Computed values

Q: What does r2SCAN on HSE06 geometries give for the C–H complex (C_O–H_i) in β-gallia [C2/m] (charge 0, spin 1/2, on the O site with 3 Ga at a mean 1.91 Å, about Cs symmetry, nucleus: Ga with 4 O at 1.83 to 1.87 Å, 3.51 Å from the atom with the most spin, mean of 2 alike) (remark: this charge is never the stable one; the isotropic part lacks core polarization; in a test radical the isotropic part was over 25% off the all-electron value)?
A: The isotropic ⁶⁹Ga hyperfine coupling a is -8.42 MHz and the axial ⁶⁹Ga hyperfine coupling b (A∥ = a + 2b) is 0.32 MHz.